{"compound": "NaZnN", "space_group": "F-43m", "method": "MACE-MPA-0 (machine-learned potential)", "remark": "without LO-TO splitting", "highest optical phonon frequency at Γ [cm⁻¹]": 368}